First-principles data

With DFT (r2SCAN), we obtain for ScCoNi [Imma] an ωp of 3.40 eV, a √⟨v_F²⟩ of 2.84 ×10⁵ m/s, a ρλ of 14.1 ×10⁻¹⁶ Ω m², a plasma frequency along the direction where it is lowest of 3.23 eV, an ωp,max of 3.54 eV and a resistivity × MFP along the best axis of 13.0 ×10⁻¹⁶ Ω m². With DFT (r2SCAN), we obtain for Mg2Pd8As [Immm, #71] a partial DOS of Pd 4d states at EF per eV and Pd atom of 0.23, a partial DOS of As 4s states at EF per eV and As atom of 0.058 and a partial DOS of As 4p states at EF per eV and As atom of 0.48. Calculations on Ti5TaFe4 [P4/mmm] with DFT (r2SCAN) yield a main component Vzz of the EFG tensor at Ta of 5.17 ×10²¹ V/m², a Ta-site field-gradient asymmetry parameter of 0.00, a magnitude of the Ta quadrupole coupling constant of 396 MHz and a maximum tantalum nuclear quadrupole resonance (NQR) frequency of 84.9 MHz. Calculations on RaInSb [Pnma] with r²SCAN+rVV10 yield a 400–700 nm absorption cross section per volume of a sphere in water in the small-particle limit of 12 μm²/μm³ and a 700–1350 nm absorption cross section per volume of a sphere in water in the small-particle limit of 4.2 μm²/μm³. With DFT (r2SCAN), we obtain for CmFe2AsN [Cmcm] a V/N of 14.5 Å³/atom. With DFT (r2SCAN), we obtain for Cs3HgZn2F9 [P-3m1, #164] a m*_DOS (electrons) of 0.50 m₀, a conduction band effective density of states Nc at 300 K of 9e+18 per cm³, an energy offset of the second conduction band from the first of 3.48 eV, a mh of 1.2 m₀, a valence band DOS mass of 7.6 m₀ and an effective density of states in the valence band at 300 K of 5.2e+20 per cm³. Calculations on TbTmSi2O7 [C2, #5] with DFT (r2SCAN) yield a m*_DOS (electrons) of 0.52 m₀, a conduction band effective density of states Nc at 300 K of 9.4e+18 per cm³, an energy offset of the second conduction band from the first of 1.10 eV, a mh of 3.1 m₀, a valence band DOS mass of 4.2 m₀ and an effective density of states in the valence band at 300 K of 2.1e+20 per cm³. Calculations on BaCa4Se5 [C2/m] with r²SCAN+rVV10 yield a hole effective mass at 22° from [101] of 0.75 m₀, a hole effective mass at 3° from [10−1] of 0.83 m₀ and a b-axis hole mass mh,b of 0.84 m₀. With DFT (r2SCAN), we obtain for CaGa [Pnma, #62] a V/N of 26.3 Å³/atom. Calculations on TlMn(BO3)2 [P-1, #2] with r²SCAN+U yield an antiferromagnetic-to-paramagnetic transition temperature of 27 K, a mean-field critical temperature of 45 K, a Curie–Weiss temperature of 3.5 K, a magnon bandwidth of 9.2 meV, a maximum magnon propagation speed of 2.5 km s⁻¹ and a minimum spin-wave velocity of 0.65 km s⁻¹. Calculations on Rb2KSnF6 [R-3m, #166] with DFT (r2SCAN) yield a number of 4p electrons per rubidium atom in filled states of 6.0, a normalized first moment of the occupied Rb 4p projected density of states about the VBM of -10.67 eV, a number of 3p electrons per potassium atom in filled states of 6.0, a normalized first moment of the occupied K 3p projected density of states about the VBM of -12.98 eV, a number of 5s electrons per tin atom in filled states of 1.1 and a normalized first moment of the occupied Sn 5s projected density of states about the VBM of -4.87 eV. Calculations on RbFeScF6 [C2, #5] with r²SCAN+U yield an energy offset to the valence-band maximum of the other spin channel of 1.95 eV. Calculations on Y4Zr3O12 [P-1, #2] with DFT (r2SCAN) yield a C45 of -2.2 GPa, a C46 of 3.0 GPa and a C56 of 6.1 GPa. With r²SCAN+rVV10 shifted to the HSE06 gap, we obtain for CuPuCl6 [C2/m, #12] a refractive index extrapolated to infinite wavelength of 1.98, a high-frequency dielectric constant of 3.91, a RI at 589 nm of 2.08, an optical anisotropy Δn in the long-wavelength limit of 0.180, a refractive-index anisotropy at 589 nm of 0.259 and a photon energy hν at the 1 per micron onset of direct absorption of 2.94 eV. Calculations on Ag9Zn2Sn [P4/mmm, #123] with DFT (r2SCAN) yield a computed band-gap energy (incl. SOC) of 0.00 eV. With DFT (r2SCAN), we obtain for Sc5NiPd4 [P4/mmm] a partial DOS of Sc 3d states at EF per eV and Sc atom of 0.63, a partial DOS of Ni 3d states at EF per eV and Ni atom of 0.47 and a partial DOS of Pd 4d states at EF per eV and Pd atom of 0.18. With DFT (r2SCAN), we obtain for BaGaSbO5 [C2/c, #15] an E_above_hull of 37 meV atom⁻¹, a crystal binding energy relative to isolated atoms of 4.91 eV atom⁻¹, a density of 5.95 g/cc and a formation enthalpy with spin-orbit coupling of -2.199 eV atom⁻¹. With DFT (r2SCAN), we obtain for Hf3Au2In3 [P-62m, #189] a density of states at the Fermi level with spin-orbit coupling of 0.55 per eV per atom. Calculations on RbAuF4 [I4/mcm, #140] with r²SCAN shifted to the HSE06 gap yield a n(E ⊥ c) at 589 nm of 1.54 and a RI at 589 nm (along c) of 1.62. With DFT (r2SCAN), we obtain for MgNb2Co2 [P4/mbm, #127] an average Bader volume of Mg of 5.9 Å3, an average Bader volume of Nb of 17.3 Å3 and an average Bader volume of Co of 17.8 Å3. With hybrid DFT (HSE06), we obtain for K3Ho2ScTe6 [C2/m, #12] (remark: 4f levels left out) a computed direct band gap of 2.55 eV, a computed band-gap energy (incl. SOC) of 1.49 eV and a computed direct gap Eg,dir with spin-orbit coupling included of 2.25 eV. With DFT (r2SCAN), we obtain for Ti4WC4N [R-3m, #166] a density of states at the Fermi level with spin-orbit coupling of 0.33 per eV per atom and a cohesion energy calculated with SO coupling of 7.14 eV atom⁻¹. With r²SCAN+rVV10 shifted to the HSE06 gap, we obtain for K2NaHTe [P4/mmm, #123] a refractive index extrapolated to infinite wavelength of 1.98, a high-frequency dielectric constant of 3.91, a RI at 589 nm of 2.09, an optical anisotropy Δn in the long-wavelength limit of 0.079, a refractive-index anisotropy at 589 nm of 0.115 and a photon energy hν at the 1 per micron onset of direct absorption of 3.45 eV. Calculations on ordered BaTe0.5Se0.5 [Pmmn, #59] with r²SCAN+rVV10 yield a C11 of 63.0 GPa, a C12 of 10.7 GPa, a C13 of 35.0 GPa, a C22 of 85.1 GPa, a C23 of 10.7 GPa and a C33 of 63.2 GPa. Calculations on NaPuI4 [C2/m, #12] with r²SCAN+rVV10 yield a total magnetic moment per atom of 0.00 μB/atom. With DFT (r2SCAN), we obtain for ZrNiAs [P-6m2, #187] a mean imaginary part of the interband dielectric function from 800 to 2500 nm of 14. Calculations on FeO(O2)(SO4) [P-1, #2] with r²SCAN+rVV10 yield a heat of formation of -1.05 eV atom⁻¹. Calculations on SrCu2AlSi [Imm2] with DFT (r2SCAN) yield a V/N of 18.2 Å³/atom. Calculations on LaYCu2Si2 [P-3m1, #164] with DFT (r2SCAN) yield an incompressibility of 94 GPa. Calculations on C10H7ClN2O2 [P2_1, #4] with r²SCAN+rVV10 yield an E_above_hull of 319 meV atom⁻¹, a crystal binding energy relative to isolated atoms of 5.16 eV atom⁻¹ and a density of 1.67 g/cc. Calculations on Y5Rh2Ga [I4/mcm, #140] with DFT (r2SCAN) yield a number of 4d electrons per yttrium atom in filled states of 1.9, an Y 4d-band center vs. EF (occupied states) of -1.92 eV, a number of 4d electrons per rhodium atom in filled states of 8.4, a Rh 4d-band center vs. EF (occupied states) of -2.63 eV, a number of 4s electrons per gallium atom in filled states of 1.2 and a Ga 4s-band center vs. EF (occupied states) of -6.23 eV. Calculations on Sr3Ga11 [Immm, #71] with DFT (r2SCAN) yield a V/N of 21.2 Å³/atom.